* tetradymite-type Bi2Te2Se, silicon replacing selenium, on 1 of 7 sublattice sites: DD-r²SCANH calculated largest spacing between adjacent energy levels near the Fermi level 0.624 eV [expt.: Bi2Te2Se (R-3m): band gap = 0.3 eV (n-type)]
* Cd5HgS4Te2 (space group P1), neutral Hg-on-Te antisite (next to 3 Cd and 1 Hg), 24-atom cell: HLE17 calculated largest spacing between adjacent energy levels near the Fermi level 0.797 eV, calculated energy of the lowest unoccupied state relative to the highest occupied state 0.797 eV
* SrCa3Sn4O12 (space group Pm), neutral oxygen monovacancy (site 3 of 8), 40-site supercell: PBEsol (remark: doubtful) calculated largest spacing between adjacent energy levels near the Fermi level 1.284 eV
* HfGe2SiO8 (space group C2/m), tin replacing germanium, on 1 of 4 sublattice sites: CAM-B3LYP+SOC calculated largest spacing between adjacent energy levels near the Fermi level 7.481 eV, calculated energy of the lowest unoccupied state relative to the highest occupied state 7.481 eV